When monoclinic Ce2Li3PuS6 (space group C2/m, #12) is calculated with r²SCAN shifted to the HSE06 gap, the refractive index in the long-wavelength limit is 2.22, the optical dielectric constant is 4.92, the index of refraction n for 589 nm light is 2.32, the long-wavelength birefringence is 0.162, the birefringence at 589 nm is 0.221 and the direct optical absorption onset E_onset at 1 μm⁻¹ is 2.56 eV. When monoclinic Cl5Cs6 (space group C2/m, #12) is calculated with r²SCAN+rVV10 shifted to the HSE06 gap, the refractive index in the long-wavelength limit is 1.88, the optical dielectric constant is 3.54, the index of refraction n for 589 nm light is 1.18, the long-wavelength birefringence is 0.035, the birefringence at 589 nm is 0.148 and the direct optical absorption onset E_onset at 1 μm⁻¹ is 0.90 eV. We ran r²SCAN+U shifted to the HSE06 gap on rhombohedral F12FeK6 (space group R-3, #148) and found that its refractive index in the long-wavelength limit is 1.43, its optical dielectric constant is 2.05, its index of refraction n for 589 nm light is 1.47, its long-wavelength birefringence is 0.016, its birefringence at 589 nm is 0.040 and its direct optical absorption onset E_onset at 1 μm⁻¹ is 2.44 eV. We ran r²SCAN+rVV10 shifted to the HSE06 gap on monoclinic CeK3Np2Se6 (space group C2/m, #12) and found that its refractive index in the long-wavelength limit is 2.30, its optical dielectric constant is 5.29, its index of refraction n for 589 nm light is 2.63, its long-wavelength birefringence is 0.301, its birefringence at 589 nm is 0.748 and its direct optical absorption onset E_onset at 1 μm⁻¹ is 2.16 eV. When CsLi3Np2S6 (space group C2/m) is calculated with r²SCAN+rVV10 shifted to the HSE06 gap, the refractive index in the long-wavelength limit is 2.23, the optical dielectric constant is 4.96, the index of refraction n for 589 nm light is 2.49, the long-wavelength birefringence is 0.206, the birefringence at 589 nm is 0.534 and the direct optical absorption onset E_onset at 1 μm⁻¹ is 2.17 eV. When orthorhombic AgCeEuSeTe2 (space group Cmcm, #63) is calculated with r²SCAN+rVV10 shifted to the HSE06 gap, the refractive index in the long-wavelength limit is 2.83, the optical dielectric constant is 7.99, the index of refraction n for 589 nm light is 2.66, the long-wavelength birefringence is 0.136, the birefringence at 589 nm is 0.006 and the direct optical absorption onset E_onset at 1 μm⁻¹ is 1.57 eV. When BiAsN (space group C2/m) is calculated with r²SCAN shifted to the HSE06 gap + SOC (remark: The value of refractive_index_at_long_wavelengths lies beyond what a crystal can have, so it's doubtful; The value of electronic_permittivity lies beyond what a crystal can have, so it's doubtful), the refractive index in the long-wavelength limit is 10.55 and the index of refraction n for 589 nm light is 1.50. When monoclinic Br5Cs6 (space group C2/m, #12) is calculated with r²SCAN+rVV10 shifted to the HSE06 gap, the refractive index in the long-wavelength limit is 1.95, the optical dielectric constant is 3.80, the index of refraction n for 589 nm light is 1.26, the long-wavelength birefringence is 0.043, the birefringence at 589 nm is 0.169 and the direct optical absorption onset E_onset at 1 μm⁻¹ is 0.80 eV.